First-principles data

dolomite-type CaB$_{2}$SnO$_{6}$ | MACE-MPA-0 (machine-learned potential) | energy of formation: -2.58 eV per atom
ZrIr$_{4}$Ag (No. 216) | DFT-PBE (remark: doubtful: it includes the strain energy of another functional's geometry) | energy of formation: -0.19 eV per atom
ordered Mg$_{0.4}$Zn$_{0.6}$O (No. 160) | DFT-PBE | energy of formation: -1.89 eV per atom
TaTi$_{2}$C$_{2}$Si (No. 156) | DFT-r2SCAN (remark: doubtful: it includes the strain energy of another functional's geometry) | energy of formation: -0.87 eV per atom
AuLiGa (No. 216) | DFT (LDA) | energy of formation: -0.30 eV per atom
HgS (No. 186) | PBE+D3 (remark: doubtful: it includes the strain energy of another functional's geometry) | energy of formation: -0.21 eV per atom [lab value: HgS (cinnabar, P3121): formation enthalpy -13.9 kcal/mol (red form)]
cotunnite-type BaH$_{2}$ | DFT-PBE (remark: doubtful: it includes the strain energy of another functional's geometry) | energy of formation: -0.49 eV per atom [lab value: formation enthalpy -40.8 kcal/mol (298 K)]
RuCo$_{2}$Ni (No. 123) | WC (remark: not the ground state; doubtful: it includes the strain energy of another functional's geometry) | energy of formation: 0.14 eV per atom
ordered Cd$_{0.25}$Zn$_{0.75}$O (No. 8) | DFT-r2SCAN (remark: doubtful: it includes the strain energy of another functional's geometry) | energy of formation: -1.50 eV per atom
Mn$_{3}$NiN (No. 221) | PET-OMat-S (machine-learned potential) | energy of formation: -0.22 eV per atom
TiTaVN$_{3}$ (No. 44) | DFT-PBEsol | energy of formation: -1.43 eV per atom
ordered Sb$_{2}$Se$_{0.5}$Te$_{2.5}$ (No. 166) | r2SCAN+rVV10 (remark: doubtful: it includes the strain energy of another functional's geometry) | energy of formation: -0.16 eV per atom
ordered Sn$_{0.2}$Si$_{0.8}$C (No. 119) | DFT (LDA) (remark: doubtful: it includes the strain energy of another functional's geometry) | energy of formation: 0.03 eV per atom
CoFePt$_{2}$Ni$_{4}$ (No. 47) | DFT (LDA) | energy of formation: -0.07 eV per atom
Ni$_{2}$CuAg (No. 216) | MACE-MPA-0 (machine-learned potential) | energy of formation: 0.25 eV per atom
BiTaO$_{4}$ (No. 31) | SevenNet-l3i5 (machine-learned potential) | energy of formation: -2.05 eV per atom
ordered PbS$_{0.5}$Se$_{0.5}$ (No. 166) | rSCAN | energy of formation: -0.69 eV per atom
TaMoSe$_{4}$ (No. 164) | PBE+D3(BJ) | energy of formation: -0.73 eV per atom
InAl$_{2}$B$_{2}$N$_{5}$ (No. 160) | DFT-r2SCAN | energy of formation: -0.68 eV per atom
Ge$_{2}$Bi$_{2}$STe$_{4}$ (No. 8) | SevenNet-l3i5 (machine-learned potential) | energy of formation: -0.13 eV per atom
ordered In$_{0.5}$Ga$_{0.5}$N (No. 115) | PET-OMAD-S (machine-learned potential) | energy of formation: -0.26 eV per atom
NbO$_{2}$ (No. 88) | DFT-PBEsol | energy of formation: -2.65 eV per atom [lab value: NbO2 (α, I41/a): formation enthalpy -796.22 kJ/mol, or -2.7507 eV/atom (298 K)]
TiBiRu2O6 (R3) | DFT-PBEsol (remark: doubtful: it includes the strain energy of another functional's geometry) | energy of formation: -1.46 eV per atom
LiLaVAs$_{2}$ (No. 47) | DFT (LDA) | energy of formation: -0.69 eV per atom
Ni$_{3}$Ag$_{3}$Sn$_{2}$ (No. 6) | LAK (remark: doubtful: it includes the strain energy of another functional's geometry) | energy of formation: 0.19 eV per atom
Ba$_{2}$CdHgS$_{4}$ (No. 31) | TPSS (remark: doubtful: it includes the strain energy of another functional's geometry) | energy of formation: -1.28 eV per atom
In$_{7}$P$_{5}$As$_{2}$ (No. 44), Imm2-type order, 29% pairs of dissimilar atoms | SCAN (remark: doubtful: it includes the strain energy of another functional's geometry) | energy of formation: -0.33 eV per atom
W3MoGeSi7 (I4mm) | PET-OMAD-S (machine-learned potential) | energy of formation: -0.42 eV per atom
In$_{2}$GaAlO$_{6}$ (No. 187) | WC | energy of formation: -2.09 eV per atom
Co$_{3}$GaSnS$_{2}$ (No. 166) | PET-OMat-S (machine-learned potential) | energy of formation: -0.37 eV per atom
TiInO$_{3}$ (No. 161) | DFT (LDA) (remark: doubtful: it includes the strain energy of another functional's geometry) | energy of formation: -2.54 eV per atom
SnI2 (R-3m) | rVV10 | energy of formation: -0.88 eV per atom [lab value: SnI2 (monoclinic, C2/m): formation enthalpy -144 kJ/mol]